formula, symmetry, functional, remark, "speed of sound (shear waves, polycrystal) [km/s]", elastic-constant Debye temperature T_D [K]
WRh3, I4/mmm, HSEsol, -, 3.496, 485.5
dicobalt phosphide, #225, hybrid DFT (HSE06), -, 4.175, 625.6
SnNiCo2, #123, hybrid DFT (HSE06), doubtful: it relaxed to a cell whose proportions differ from the given one's by over 8%, 2.038, 287.3
Cu3PSSe3, #8, DFT (r2SCAN), -, 2.464, 304.7